First-principles data

Within DFT (r2SCAN), H4FeO2Br2 (C2/m) (all spins aligned parallel) is found to have a cell volume per atom of 13.8 A^3/atom.